DFT results

Compound; Space group; Theory; Remark; Formation energy [eV per atom]
Li5Ta3Cr3 intermetallic; Cmcm; DFT-PBE; -; 0.55
TiSn2S4Se2; P-3m1; DFT (LDA); doubtful: it includes the strain energy of another functional's geometry; -0.71
YAlAs2 (yttrium aluminum arsenide); P4/mmm; PET-OMat-S (machine-learned potential); -; -0.71
ordered Sn0.375Ge0.625; Cm; DFT-PBE; -; 0.06
Tb2Mn12P7 (terbium manganese phosphide); P-6; DFT-PBE; -; -0.71
ZrNbN2 (zirconium niobium nitride); P4/mmm; MACE-MPA-0 (machine-learned potential); -; -1.34
TiAlN2 (titanium aluminum nitride); P3m1; DFT-PBE; doubtful: it includes the strain energy of another functional's geometry; -1.52
lead metastannate; P4mm; WC; -; -1.48
LiMg14Sn intermetallic; Amm2; DFT-PBE; doubtful: it includes the strain energy of another functional's geometry; -0.04
ordered In0.5Ga0.5Se; P3m1; rev-vdW-DF2; -; -0.53
ordered Si0.5Ge0.5O2; Cmmm; MACE-MPA-0 (machine-learned potential); -; -2.27
Ga2Al2N3As; P3m1; DFT-PBE; -; -0.55
Pt5ZnSi (platinum zinc silicide); P4/mmm; DFT (LDA); -; -0.47
Pb3ZrF10 (lead zirconium fluoride); Pmmm; PET-MAD-S 1.6 (machine-learned potential); -; -3.05
LiCd5O3F5; R3m; vdW-DF2; -; -2.06
SrIn2Al2 intermetallic; Imm2; DFT-PBEsol; -; -0.24